{"formula": "AgBr8CuGa2", "sg": "#5", "xc": "PBEsol+D3(BJ)", "excess enthalpy over a mechanical mixture of I-4 CuGaBr4 and I-4 AgGaBr4 [meV per atom]": 2.817}